Relaxed structures from a DFT study of these cases:
- Mo(CO)6 adsorbed on α-cristobalite SiO2(101) with 4.9 OCH3 per nm²
- the reaction Mo(CO)6 → Mo(CO)5* + CO on α-cristobalite SiO2(101) with 4.9 OCH3 per nm²

They can include metastable forms and reference structures, such as a clean host or a free molecule. Learned potentials proposed many of the starting structures, and made any amorphous part.

A slab (C14H32MoO70Si32), relaxed in r2SCAN+rVV10 with the first 40 atoms held:
149
Lattice="12.8567 0 0 -2.0524 12.6918 0 0 0 32.5" pbc="T T F"
H 7.08 2.814 6
H 3.353 5.987 6
H -0.375 9.16 6
H 8.755 12.333 6
H 1.73 0.184 6.474
H 10.859 3.357 6.474
H 7.132 6.53 6.474
H 3.405 9.703 6.474
O 5.86 1.102 7.332
O 2.133 4.275 7.332
O 11.262 7.448 7.332
O 7.535 10.621 7.332
Si 6.589 2.542 7.355
Si 2.862 5.715 7.355
Si -0.866 8.888 7.355
Si 8.264 12.061 7.355
Si 2.254 0.294 7.843
O 9.266 0.518 7.774
Si 11.383 3.467 7.843
O 5.539 3.691 7.774
Si 7.656 6.64 7.843
O 1.812 6.864 7.774
Si 3.929 9.813 7.843
O 10.942 10.037 7.774
O 0 2.816 7.898
O 9.129 5.989 7.898
O 5.402 9.162 7.898
O 1.675 12.335 7.898
Si 5.232 0.017 8.345
O 2.383 1.84 8.29
Si 1.505 3.19 8.345
O 11.512 5.013 8.29
Si 10.634 6.363 8.345
O 7.785 8.186 8.29
Si 6.907 9.536 8.345
O 4.058 11.358 8.29
O 7.806 2.577 8.414
O 4.078 5.75 8.414
O 0.351 8.923 8.414
O 9.48 12.096 8.414
Si 9.104 1.718 8.845
Si 5.377 4.891 8.847
Si 1.649 8.065 8.845
Si 10.779 11.238 8.845
O 10.406 2.674 8.865
O 6.679 5.85 8.864
O 2.954 9.019 8.866
O -0.775 12.193 8.866
O 5.255 0.665 9.824
O 1.527 3.839 9.825
O 10.685 6.974 9.835
O 6.929 10.167 9.836
O 8.907 1.109 10.325
O 5.188 4.303 10.337
O 1.446 7.475 10.332
O 10.586 10.644 10.335
Si 4.678 0.429 11.312
O 0.15 2.202 11.305
Si 0.943 3.61 11.312
Si 10.096 6.771 11.319
Si 6.359 9.951 11.328
O 1.864 11.696 11.316
O 9.275 5.386 11.384
O 5.618 8.519 11.377
O 9.1 8.015 11.609
O 3.653 1.607 11.708
O -0.064 4.806 11.709
O 5.345 11.133 11.724
Si 9.511 1.31 11.812
Si 5.776 4.478 11.834
Si 2.046 7.66 11.82
Si -1.651 10.853 11.815
O 10.974 0.637 11.924
O 3.511 6.987 11.922
O -0.197 10.171 11.931
O 7.243 3.82 11.954
O 9.661 2.879 12.164
O 5.91 6.04 12.236
O 2.206 9.22 12.208
O -1.513 12.416 12.178
Si 12.488 1.058 12.317
Si 5.021 7.382 12.349
Si 1.323 10.568 12.334
O 5.894 0.478 12.373
O 2.152 3.631 12.383
Si 8.762 4.208 12.364
O 11.287 6.825 12.405
O 7.586 10.005 12.394
Si 8.915 9.163 12.713
O 8.509 0.578 12.846
Si 3.455 2.781 12.811
O 4.767 3.733 12.849
Si -0.262 5.97 12.823
Si 5.141 12.325 12.812
O 1.05 6.926 12.856
O 10.198 10.117 12.858
O -0.249 1.634 13.822
O 1.434 11.17 13.829
O 8.889 4.715 13.895
O 5.087 7.974 13.859
O 8.681 8.298 14.112
O 3.169 2.221 14.295
O -0.533 5.401 14.305
O 4.843 11.769 14.296
H 4.398 0.596 14.727
H 0.63 3.732 14.742
H 10.255 3.429 14.8
H 1.151 0.509 14.866
C 0.104 0.81 14.934
H 3.495 7.098 14.879
H 2.646 9.904 14.94
H 5.828 10.051 14.899
H 6.819 11.53 14.934
C 9.256 3.838 14.963
C 4.576 7.244 14.972
C 1.666 10.384 14.996
H 10.276 12.609 14.979
C 4.15 1.584 15.117
H 8.542 3.016 15.063
C 0.452 4.745 15.105
H 1.395 5.3 15.097
H 5.06 6.266 15.057
H 0.89 9.623 15.119
C 5.819 11.124 15.11
H 5.06 2.188 15.174
C 8.632 8.634 15.386
H 7.901 6.667 15.728
O 8.816 9.79 15.749
H -0.046 1.394 15.842
H 9.258 4.42 15.884
H 4.776 7.823 15.874
H 1.641 11.052 15.855
H 3.725 1.484 16.115
H 0.073 4.706 16.126
H 5.547 11.29 16.152
C 8.364 7.477 16.285
O 9.968 0.9 16.718
H 9.323 7.12 16.673
C 8.298 12.558 17.037
H 7.76 7.787 17.136
O -0.832 11.633 17.23
C 10.932 11.321 17.378
Mo 8.999 10.786 17.791
C 7.108 10.244 18.332
C 9.712 9.128 18.741
O 6.059 9.947 18.692
O 10.113 8.247 19.355
C 9.17 11.711 19.511
O 9.267 12.252 20.524
